Computed values

According to vdW-DF-C09, a neutral vacant Al site in SrAl2Te4 (space group #97) (28-atom cell) has a total magnetization of the cell of 0.926 Bohr magnetons and a largest atomic spin magnetic moment of 0.307 Bohr magnetons.
According to DFT-LDA, a neutral K-on-In antisite in K2NaInAs2 (space group #15) (24-atom cell) (remark: doubtful: the moment doesn't fit the electron count, so bands are partly filled on this k-mesh) has a total magnetization of the cell of 1.142 Bohr magnetons and a largest atomic spin magnetic moment of 0.121 Bohr magnetons.
At the OFR2 level, Si substituting for Bi in Bi4Ge3O12 (space group I-43d) (1 in 8) shows a total magnetization of the cell of 1 Bohr magnetons and a largest atomic spin magnetic moment of 0.313 Bohr magnetons.
At the TASK level, an O-for-F substitution (site 6 of 6) in a sheet of CuV2F12 (8.33% O) shows a total magnetization of the cell of 2 Bohr magnetons and a largest atomic spin magnetic moment of 1.105 Bohr magnetons.
At the optPBE-vdW level, a Cl-for-Te substitution (3-fold site) in a sheet of arsenic tritelluride (8.33% Cl) (remark: doubtful: the moment doesn't fit the electron count, so bands are partly filled on this k-mesh) shows a total magnetization of the cell of 0.555 Bohr magnetons and a largest atomic spin magnetic moment of 0.038 Bohr magnetons.
According to rVV10, a Rh-for-S substitution (site 2 of 3) in titanium trisulfide (space group #11) (1 in 24) has a total magnetization of the cell of 1 Bohr magnetons and a largest atomic spin magnetic moment of 0.513 Bohr magnetons.
According to GGA-PBEsol, a Sc-for-Ti substitution in half-Heusler TiRhSb (1 in 8) (remark: doubtful) has a total magnetization of the cell of 0.323 Bohr magnetons and a largest atomic spin magnetic moment of 0.037 Bohr magnetons.
According to mBEEF, a Zr-for-Ca substitution in Sr5Ca (space group #59) (1 in 4) (remark: doubtful: the moment doesn't fit the electron count, so bands are partly filled on this k-mesh) has a total magnetization of the cell of 9.497 Bohr magnetons and a largest atomic spin magnetic moment of 1.478 Bohr magnetons.
According to GGA-PBEsol, a Cs-for-Rb substitution in elpasolite Rb2NaCrF6 (1 in 6) has a total magnetization of the cell of 9 Bohr magnetons and a largest atomic spin magnetic moment of 2.497 Bohr magnetons.
According to r²SCAN, a C-for-O substitution in zircon (ZrSiO4) (1 in 24) has a total magnetization of the cell of 2 Bohr magnetons and a largest atomic spin magnetic moment of 0.917 Bohr magnetons.
According to r2SCAN+rVV10, a neutral vacant P site in LMP (space group #63) (28-atom cell) (remark: not the ground state) has a total magnetization of the cell of 15 Bohr magnetons and a largest atomic spin magnetic moment of 3.325 Bohr magnetons.
At the TM level, Ta substituting for Mg in bridgmanite (MgSiO3) (space group Pnma) (1 in 8) (remark: doubtful: the moment doesn't fit the electron count, so bands are partly filled on this k-mesh) shows a total magnetization of the cell of 1.518 Bohr magnetons and a largest atomic spin magnetic moment of 1.046 Bohr magnetons.
According to r²SCAN, a neutral vacant Pd site (site 2 of 5) in CrPd14Te (space group #123) (32-atom cell) (remark: doubtful) has a total magnetization of the cell of 5.037 Bohr magnetons.
At the r²SCAN level, a vanadium-for-Zn substitution (site 3 of 8) in zinc sulphide (space group #156) (1 in 24) shows a total magnetization of the cell of 3 Bohr magnetons and a largest atomic spin magnetic moment of 2.397 Bohr magnetons.
According to mTASK, a Na-for-Ba substitution in scheelite-type barium molybdate (space group #88) (1 in 4) has a total magnetization of the cell of 1.007 Bohr magnetons and a largest atomic spin magnetic moment of 0.143 Bohr magnetons.
At the HSE level, a Sn-for-As substitution in Ca5As4P4 (space group #12) (1 in 8) (remark: doubtful) shows a total magnetization of the cell of 1 Bohr magnetons.
At the r²SCAN level, a neutral vacant In site (site 1 of 4) in In4P3Sb (space group #1) (32-atom cell) shows a total magnetization of the cell of 1 Bohr magnetons and a largest atomic spin magnetic moment of 0.174 Bohr magnetons.
According to r2SCAN+D3(BJ)-ATM, a F-for-O substitution (3-fold site) in SrMgS2O8 (space group #148) (1 in 24) has a total magnetization of the cell of 1 Bohr magnetons and a largest atomic spin magnetic moment of 0.161 Bohr magnetons.
According to r²SCAN, a Ba-for-K substitution in KTO (space group #15) (1 in 8) has a total magnetization of the cell of 1 Bohr magnetons and a largest atomic spin magnetic moment of 0.201 Bohr magnetons.
According to r²SCAN, a neutral Cl self-interstitial in KNiRhCl6 (space group #149) (27-atom cell) has a total magnetization of the cell of 6.999 Bohr magnetons and a largest atomic spin magnetic moment of 1.587 Bohr magnetons.
According to TM, a Se-for-I substitution (site 2 of 3) in Ti2BrI5 (space group #38) (1 in 20) (remark: doubtful: the cells may differ in a second way, such as a distortion that only some of them made, so their differences needn't come from the stated change) has a total magnetization of the cell of 1 Bohr magnetons and a largest atomic spin magnetic moment of 0.376 Bohr magnetons.
At the r²SCAN level, an As-for-O substitution in YCu2O4 (space group #15) (1 in 16) (remark: doubtful) shows a total magnetization of the cell of 4.994 Bohr magnetons.
According to r2SCAN+rVV10, an As-for-S substitution (site 1 of 3) in indium(III) sulfide (space group #141) (1 in 24) (remark: doubtful) has a total magnetization of the cell of 0.333 Bohr magnetons and a largest atomic spin magnetic moment of 0.118 Bohr magnetons.
According to r2SCAN+D3(BJ), In substituting for Ta in LaTaO4 (space group Cmc21) (1 in 4) has a total magnetization of the cell of 2 Bohr magnetons and a largest atomic spin magnetic moment of 0.769 Bohr magnetons.